r2SCAN meta-GGA gives the twin boundary on (30-35) in WC-type TaN (remark: not checked against measurements; a lower structure may exist) a reversible work of separation into plain, relaxed crystal faces of 4.67 J m⁻². ωB97M-V//ωB97X-D3(BJ) predicts that gaseous MoCl3(NMe2) (name: trichloro(dimethylamido)molybdenum) has a Mo 4d character of the excess-electron orbital in the relaxed anion of 70 %, a Cl 3p character of the excess-electron orbital in the relaxed anion of 25 % and a root-mean-square radius of the excess electron's orbital at the optimized anion geometry of 1.7 Å. r²SCAN with semicore states predicts that an O atom (bonded to 3 In at 2.05 to 2.07 Å) in amorphous In-Ga-Zn-O (In:Ga:Zn = 10:1:1) (quenched structure 3, no defects) (remark: such values missed their lab check; a learned potential made the glass) has a ¹⁷O NMR quadrupolar coupling parameter C_Q of 5.66 MHz. CCSD(T)//ωB97X-D3(BJ) predicts that the gas-phase dissociative ionization e⁻ + GeHMe2 → GeHMe⁺ + CH3 + 2 e⁻ (remark: not checked against measurements) has a reaction threshold energy from thermochemistry at 0 K of 10.57 eV. PBEsol ΔSCF on r²SCAN+rVV10 geometries gives a Sn atom (in C6H19N3Sn; bonded to 3 N, and to Si of the surface) of reacted Sn(NMe2)4 (split into C6H19N3Sn (with H from the slab, on Si) and C2H6N (on Si)) on Si(100)-2×1 surface saturated with H–Si–Si–OH dimers, all oriented the same way within a row (surface coverage 0.85 nm⁻²) (remark: not checked against measurements; other products may be lower) a core-level Sn 3d5/2 binding-energy shift (relative to Sn bonded to 4 N in gaseous Sn(NMe2)4) of -0.48 eV. HSE06 hybrid DFT predicts that the H_{i}-N_{O} complex in hafnon (HfSiO4) (charge +1, spin 1/2, about C1 symmetry, nucleus: O with 1 Si at 1.61 Å and 2 Hf at 2.18 to 2.26 Å, 2.54 Å from the atom with the most spin) (remark: this charge is never the stable one) has a p-orbital spin population in the atom's PAW sphere of 0.036 electrons. LAK + a wind-force scattering model gives the jump of one host Si atom into a neighboring Si vacancy in ZrSi2 in Cmcm (2.39 Å jump with fractional vector 0, -0.1, -0.5, from the 4c Si site whose nearest neighbor is Si at 2.39 Å to an equivalent one) (remark: the same calculation in r2SCAN missed its lab check; the calculated sign isn't robust; its sign is often wrong in transition metals) an electron-wind coefficient K = Z*_wind ρ for current along the jump (negative for a push along the electron flow) of -14 μΩ cm. LAK on r²SCAN geometries gives an In atom (bonded to 4 O; to 5 O without the defect; 2.80 Å from the defect) at an O vacancy holding one H (charge +1; as H on metal; the missing O was bonded to 2 In, 1 Ga and 1 Zn; nearest metals Ga at 1.7 Å, In at 2.4 Å, Zn at 2.6 Å, In at 2.8 Å and Zn at 3.2 Å) in amorphous InGaZnO4 (remark: such values missed their lab check, which had only other elements; a learned potential made the glass) a ¹¹⁵In C_Q of -112 MHz. DFT-LDA predicts that wurtzite-type Al0.75Sc0.25N with boron substituted on 4.17% of the cation sites (no applied stress, one quasirandom Al34Sc12B2N48 supercell, single-domain homogeneous reversal by way of the h-BN-type structure) has a ferroelectric polarization Ps along c, half of the total reversal 2P_s of 116.8 μC/cm². DFT (PBEsol) predicts that diffusion of Ru-site Ni via Ru vacancies in hexagonal close-packed Ru (path: the lowest for long-range travel) (remark: a rival form or path lies close; this method missed its lab check) has a migration volume ΔVm = ∂Em/∂P of 1.7 Å^3, a strain derivative of the migration barrier for biaxial strain in the (001) plane (tensile positive) of -47 meV/%, a lower limit over orientations of the slope of hopping barrier versus tensile strain, uniaxial loading along [100] of -43 meV/% and a max. dE_m/dε over orientations (uniaxial stress ∥ [100], tensile ε > 0) of 31 meV/%. DD-PBE0 on r²SCAN geometries gives an extra Pb atom in amorphous SiO2 (Fermi level at mid-gap) (remark: not checked against measurements; a learned potential made the glass) an equilibrium charge state of 1 e. HSE06 on r²SCAN geometries gives an O atom (bonded to 3 In and 1 Ga; 3.88 Å from the defect) at an O vacancy (charge +2; the missing O was bonded to 3 In and 1 Zn; nearest metals In at 2.2 Å, In at 2.2 Å, In at 2.4 Å, Zn at 2.9 Å and In at 3.6 Å) in amorphous In-Ga-Zn-O (In:Ga:Zn = 2:1:1) (remark: such values missed their lab check; a learned potential made the glass; includes a lasting rearrangement of the glass) a ¹⁷O NMR quadrupolar coupling parameter C_Q of 1.79 MHz.